Simulation summary

formula	system	functional	remark	⁷¹Ga quadrupole coupling constant (C_Q) [MHz]
InGaZnO4 in the amorphous state	Ga atom (bonded to 4 O; 3.02 Å from the defect) at interstitial H (charge +1; as a hydroxyl; nearest metals In at 2.6 Å, Ga at 2.7 Å, Zn at 2.7 Å, Zn at 2.8 Å and Ga at 3.0 Å)	LAK on r²SCAN geometries	such values missed their lab check; a learned potential made the glass	24.2